| compound | case | method | remark | result |
|---|---|---|---|---|
| grain-boundary Sc in fcc Ir, S11 (113)[11̄0] symmetric tilt boundary | Γ = 1/0.86 atoms/nm² | DFT-r2SCAN | not checked against measurements | surface segregation energy from a substitutional site in bulk Ir, solute at its most stable site on either fracture surface (negative if bound) -0.94 eV |
| O segregant at the Al-terminated Ir(111)/α-Al₂O₃(0001) coincidence interface | areal solute density 1/0.77 nm⁻², commensurate 3:1 surface cells, θ = 30°, ε(Al₂O₃) = -1.1%, -1.1% | DFT-r2SCAN | not checked against measurements; an idealized interface, with no sites tried inside the Al2O3; the cell's two interfaces act on each other across the thin layer | solute segregation energy to the free Al₂O₃ fracture surface relative to a substitutional site in bulk Ir (negative if bound) -0.99 eV |
| O at the Ir(111)/TaN(0001) coincidence interface with Ta-terminated WC-type TaN | areal solute density 1/1.02 nm⁻², commensurate 16:13 surface cells, θ = 13.9°, ε(TaN) = 2.7%, 2.7% | DFT-r2SCAN | not checked against measurements; an idealized interface, with no sites tried inside the TaN; the host has moments that may be an artifact; the conductor would break within itself first | solute segregation energy to the free TaN fracture surface relative to a substitutional site in bulk Ir (negative if bound) -7.58 eV |
| O solute atom at a CSL interface of Ir(111) and Ti(0001) | 1.02 nm² of interface per solute atom, supercell with 16:13 surface cells, rotation angle 13.9°, in-plane strains in Ti of 2.7% and 2.7% | DFT-r2SCAN | not checked against measurements; an idealized interface, with no sites tried inside the Ti; the interface's composition is only metastable; a lower structure may exist; a lower, rearranged form isn't counted; the conductor would break within itself first | energy change on moving the solute from a substitutional site in bulk iridium to the titanium fracture surface (negative if bound) -7.98 eV |
| Si segregant at the Ti-terminated Ir(111)/TiN(111) coincidence interface | areal solute density 1/1.02 nm⁻², commensurate 16:13 surface cells, θ = 13.9°, ε(TiN) = 0.8%, 0.8% | DFT-r2SCAN | not checked against measurements; an idealized interface, with no sites tried inside the TiN; the conductor would break within itself first | solute segregation energy to the free TiN fracture surface relative to a substitutional site in bulk Ir (negative if bound) 0.06 eV |
| Cl at the coincidence interface of Ir(111) with β-Si3N4(0001) | one solute atom per 1.60 nm², matched at 25:3 surface cells, rotated by 30°, Si3N4 strained by 3.2% and 3.2% | DFT-r2SCAN | not checked against measurements; an idealized interface, with no sites tried inside the Si3N4; may not be fully relaxed; includes a transfer of charge that parted faces wouldn't have | solute segregation energy to the free Si₃N₄ fracture surface relative to a substitutional site in bulk Ir (negative if bound) -6.56 eV |